Simulation summary

Calculations on the initial uptake of tetrakis(dimethylamido)hafnium after the inhibitor (dimethylamino)trimethylsilane (100 Pa; a layer with a one-molecule gap in each cell wherever it stays) on TiN(111), with a full layer of NH in the places of the next N versus amorphous HfO2 with 6.7 OH per nm² (at 10 Pa precursor) with transition-state theory on optB88-vdW//r²SCAN+rVV10 (no better than guessing on published processes) (remark: r2SCAN+rVV10 missed its lab check on sticking probabilities; first steps on ideal surfaces, not a film's selectivity; one patch of a glass that a learned potential made; this approach missed its lab check on selectivity; uptake on HfO2 is rough) yield a log10 of the uptake rate on NH-covered TiN over that on HfO2 (150 °C) of -6.5 and a log10 of the uptake rate on NH-covered TiN over that on HfO2 (250 °C) of -6.8.